First-principles data

CaCoSi (space group P4/nmm), (100) surface, 13.5 Å film
functional: HSE06
electronic density of states near the Fermi level (within about 0.2 eV): 0.503 states/eV per atom

Ni3Pd2RuGeSi2 (space group Amm2, #38)
functional: PET-OMat-S (machine-learned potential)
compression modulus: 191 GPa

Al5InBa5 (space group P-6m2, #187), Ga_Al (4-fold site), 1 of 15 replaced
functional: r2SCAN+D3(BJ)-ATM
remark: doubtful: the cells may differ in a second way, such as a distortion that only some of them made, so their differences needn't come from the stated change
electronic density of states near the Fermi level (within about 0.4 eV): 0.577 states/eV per atom

D03 AlCu3, Ga_Al, 1 of 8 replaced
functional: PET-OMAD-S (machine-learned potential)
energy of substitution: 0.31 eV

(11-20)-oriented SnCdS2 surface (space group P6_3mc, #186), 10.2 Å thick layer
functional: mBEEF
conduction band minimum below the vacuum level: 3.83 eV

(10-10)-oriented Ag3RhCa4 surface (space group R-3m, #166), 5.8 Å thick layer
functional: PET-OMAD-S (machine-learned potential)
surface energy per unit area: 0.69 J/m2

CuB2C8N8 (space group C2/m, #12), two-dimensional (2D) nanosheet, 1 monolayer
functional: HSE06+D3
cleavage energy E_cl: 0.35 J/m2

RbLiRuF6 (space group P312), (11-20) surface, 7.9 Å film
functional: HSE06
net magnetic moment μ: 0.37 μ_B/atom

Cu3Hf5 (space group P4/mmm, #123), N_i^{×}, 32-atom simulation cell, Hf-rich chemical potentials
functional: PET-OMat-S (machine-learned potential)
formation energy E_f: -2.53 eV

Al2CoS4 (space group I4_1/amd, #141)
functional: CAM-B3LYP
remark: not the ground state
calculated largest spacing between adjacent energy levels near the Fermi level: 5.133 eV
calculated electronic gap between occupied and empty levels: 5.133 eV
largest atomic spin magnetic moment: 2.602 μB

Pb3Zn2S2Te3 (space group Cm), neutral Te vacancy (site 2 of 3), 30-atom cell, from the pure elements
functional: HSE06
formation energy E_f: 1.65 eV

(101)-oriented Ga6La surface (space group P4/nbm, #125), 4.7 Å thick layer
functional: HSE06
remark: doubtful: it includes the strain energy of another functional's geometry
surface energy per unit area: 0.83 J/m2

Pt3CuAl8 (space group C2/m), Pb substituting for Pt (site 2 of 2), 1 in 9
functional: r2SCAN
electronic density of states near the Fermi level (within about 0.4 eV): 0.337 states/eV per atom

corundum-type V2O3 (space group R-3c), (11-20) surface, 4.8 Å film
functional: r2SCAN
mean nearest-neighbour (NN) spacing: 1.893 Å
distance between the top and bottom atomic planes of the slab: 3.935 Å
minimum interatomic distance: 1.796 Å

NbZr2CN2 (space group P-3m1, #164)
functional: r2SCAN
electronic density of states near the Fermi level (within about 0.4 eV): 0.313 states/eV per atom

Zn3AuPd2 (space group P4/mmm, #123), Ag_Pd, Ag doping level: 25%
functional: HSE06
electronic density of states near the Fermi level (within about 0.4 eV): 0.262 states/eV per atom

Cu4MgCaSr2P4 (space group C2/m, #12)
functional: PBEsol
remark: doubtful: it relaxed to a cell whose proportions differ from the given one's by over 8%
average volume per atom: 18.2 A^3/atom

ZnRu2La5 (space group Fmmm, #69)
functional: r2SCAN+D3(BJ)
electronic density of states near the Fermi level (within about 0.4 eV): 0.916 states/eV per atom

Sc2Fe2CSn2 (space group C2/m, #12)
functional: PBEsol
aggregate compressional wave velocity V_P: 4.997 km s⁻¹
polycrystalline shear wave velocity: 2.591 km s⁻¹
Debye temperature Θ_D from the average sound velocity: 342.2 K

(10-10)-oriented Ga3Rh4Sc surface (space group R-3m, #166), 3.7 Å thick layer
functional: HSE06
WF: 4.30 eV

FeLiSiO4 (space group Pc, #7)
functional: WC
largest atomic spin magnetic moment: 3.996 μB

Ba2N (space group R-3m), (11-20) surface, 9.9 Å film
functional: PBEsol
mean nearest-neighbour (NN) spacing: 2.531 Å
distance between the top and bottom atomic planes of the slab: 8.243 Å
minimum interatomic distance: 2.465 Å

(110)-oriented InTl4Br5 surface (space group I4/m, #87), 14.6 Å thick layer
functional: r2SCAN+SOC
conduction band minimum below the vacuum level: 3.00 eV

TiZr2S2Se4 (space group P3m1, #156), Ta_Zr (next to 6 Se), 1 of 8 replaced
functional: rev-vdW-DF2
remark: doubtful: it includes the strain energy of another functional's geometry
energy of substitution: 1.56 eV

CuSO3 (space group C2/m, #12)
functional: HSE06+D3(BJ)
calculated electronic gap between occupied and empty levels: 2.744 eV
largest atomic spin magnetic moment: 0.728 μB

WNbSi2C4 (space group P3m1, #156)
functional: r2SCAN
lattice constant a: 3.145 Å
unit-cell edge length c: 11.06 Å

ordered TaW1.5Mo0.5N3 (space group Cm, #8), W_Ta^{×} (site 2 of 2), 36-atom cell, μ_i = μ_i(pure element)
functional: r2SCAN+SOC
remark: doubtful: it includes the strain energy of another functional's geometry
formation energy E_f: 2.21 eV

MgNbGa2 (space group P4/mmm), Al substituting for Mg, 1 in 8
functional: HSE06
energy of substitution: -0.10 eV

AlWO4 (space group C2/m, #12)
functional: DD-PBE0
calculated largest spacing between adjacent energy levels near the Fermi level: 2.610 eV
calculated electronic gap between occupied and empty levels: 2.610 eV

(10-10)-oriented Ga6YCa2 surface (space group P6/mmm, #191), 6.3 Å thick layer
functional: WC
remark: doubtful
electronic density of states near the Fermi level (within about 0.2 eV): 0.661 states/eV per atom

(10-10)-oriented CuAu2Y3Mg3 surface (space group P-62m, #189), 6.5 Å thick layer
functional: PET-OMAD-S (machine-learned potential)
surface energy per unit area: 1.18 J/m2

(100)-oriented ordered In0.5Al0.5S surface (space group C2, #5), 5.0 Å thick layer
functional: r2SCAN
conduction band minimum below the vacuum level: 2.66 eV